Simulation summary

compound & space group & functional & remark & heat of formation [eV/atom] \\
\hline
monoclinic Y3Sc5O4 & No. 5 & TM & doubtful: it includes the strain energy of another functional's geometry & -2.00 \\
GaAlBSb3 & C2221 & r2SCAN & - & 0.03 \\